Computed values

## CdMn2(P2O7)2 [P-1]
r2SCAN+U results
oxygen 2p occupation number per atom: 5.1
VBM-referenced center of mass of the occupied O 2p partial DOS: -3.50 eV

## monoclinic ThAlCsSe4 [P21/m, no. 11]
r2SCAN+rVV10 results
cesium 5p occupation number per atom: 6.0
VBM-referenced center of mass of the occupied Cs 5p partial DOS: -8.00 eV
aluminum 3p occupation number per atom: 1.7
thorium 6d occupation number per atom: 2.2
thorium 5f occupation number per atom: 0.6
VBM-referenced center of mass of the occupied Th 5f partial DOS: -1.42 eV

## cubic GaIr [P213, no. 198]
DFT (r2SCAN) results
iridium 5d occupation number per atom: 8.0
mean energy of the filled iridium 5d states measured from the Fermi level: -3.10 eV
gallium 4s occupation number per atom: 1.0
mean energy of the filled gallium 4s states measured from the Fermi level: -7.68 eV
gallium 4p occupation number per atom: 2.1
mean energy of the filled gallium 4p states measured from the Fermi level: -4.77 eV

## HgMnGa4S8 [P-4]
DFT (r2SCAN) results
mercury 5d occupation number per atom: 9.9
VBM-referenced center of mass of the occupied Hg 5d partial DOS: -6.20 eV
manganese 3d occupation number per atom: 5.3
VBM-referenced center of mass of the occupied Mn 3d partial DOS: -2.26 eV
gallium 4s occupation number per atom: 1.0
VBM-referenced center of mass of the occupied Ga 4s partial DOS: -7.59 eV